First-principles data

We ran r2SCAN+rVV10 on tetragonal (P42/nmc) Hf0.5Zr0.5O2 with Si on 18.8% of the cation sites (stress-free, one quasi-random Hf13Zr13Si6O64 cell) (remark: not checked against measurements; the tetragonal cell is distorted, and is tetragonal only on average; the cell is held, and may deform if free) and found that its average high-frequency dielectric constant ε∞ is 4.58.